Calculated properties

| crystal | space group | theory | remark | total magnetic moment per atom [μB per atom] |
|---|---|---|---|---|
| orthorhombic In4Te3 | Pnnm | r²SCAN+rVV10 | - | 0.00 |
| orthorhombic Y3Pd2Zn9 | Immm | r2SCAN | - | 0.00 |
| tetragonal Cd2SnSiAs4 | I-4 | r2SCAN | - | 0.00 |
| tetragonal Fe3B | I-4 | r2SCAN | - | 1.82 |
| Bi2Te | P-3m1 | r²SCAN+D4 | - | 0.00 |
| Ba2YMn3O7 | Pmmm | PBEsol | - | 0.00 |
| Li2SrAg2 | I4/mmm | r2SCAN | - | 0.00 |
| monoclinic BaPbSi2O6 | P21 | r2SCAN | - | 0.00 |
| NaAuIn2 | Cmcm | r2SCAN | - | 0.00 |
| rhombohedral Sr2P | R-3m | r2SCAN | the magnetic order is undecided | 0.26 |
| monoclinic Zr3Se2S2 | C2/m | r2SCAN | - | 0.00 |
| monoclinic Ca2ScNbO6 | P21/c | r²SCANh | - | 0.00 |
| orthorhombic AgCu2PS4 | Pmn21 | r²SCAN+rVV10 | - | 0.00 |
| CaMg2Ga2Sn2 | Immm | r2SCAN | - | 0.00 |
| hexagonal Ti8Al4C3O | P63/mmc | r2SCAN | - | 0.00 |
| Sr3Si6O9N4 | P3 | r2SCAN | - | 0.00 |
| Nd3AuO | Cmcm | r2SCAN | 4f moments left out | 0.00 |
| monoclinic Fe3Al8 | C2/c | r²SCAN+rVV10 | - | 0.00 |
| alpha-Bi2O2(SeO3) | Aem2 | HSE06 | - | 0.00 |
| monoclinic SrMo5O8 | P21/c | r2SCAN | - | 0.00 |
| trigonal Nb2CH | P3m1 | r2SCAN | - | 0.00 |
| LaAl | Cmcm | r2SCAN | - | 0.00 |
| cubic Er3AlC | Pm-3m | r2SCAN | 4f moments left out | 0.00 |
| SiAs4Se8 | C2 | r²SCAN+rVV10 | - | 0.00 |